Simulation summary

According to DD-PBE0 on HSE06 geometries, the B-vacancy pair (BC–VC) in 4H-SiC (4H polytype, charge 0, spin 1/2, on the quasi-cubic site of C and the quasi-cubic site of C, about C1 symmetry, nucleus: Si with 2 C at 1.87 Å and 1 B at 1.92 Å, 3.23 Å from the atom with the most spin) has a spin-up minus spin-down electron count in the atom's Voronoi cell of 0.111 electrons.
At the PBEsol on HSE06 geometries level, the F-H pair (F(O)–H(i)) in baddeleyite-type HfO2 (charge +1, spin 1/2, on the O site with 3 Hf at a mean 2.08 Å, about C1 symmetry, nucleus: Hf with 7 O at 2.05 to 2.24 Å, 3.34 Å from the atom with the most spin) (remark: this charge is never the stable one) shows a spin-up minus spin-down electron count in the atom's Voronoi cell of 0.038 electrons.
At the r2SCAN on HSE06 geometries level, Au on Si's site in diamond cubic Si (Fd-3m) (charge +1, spin 1, about Cs symmetry, nucleus: Si with 4 Si at 2.35 to 2.36 Å, 5.94 Å from the atom with the most spin, mean of 2 alike) (remark: the ground state is unsure) shows a spin-up minus spin-down electron count in the atom's Voronoi cell of 0.034 electrons.
According to PBEsol on HSE06 geometries, the C-P pair (CO–PSi) in alpha-quartz SiO2 (P3221) (charge +1, spin 1, about C1 symmetry, nucleus: Si with 3 O at 1.60 to 1.61 Å and 1 C at 1.82 Å, 1.82 Å from the atom with the most spin) has a spin-up minus spin-down electron count in the atom's Voronoi cell of 0.022 electrons.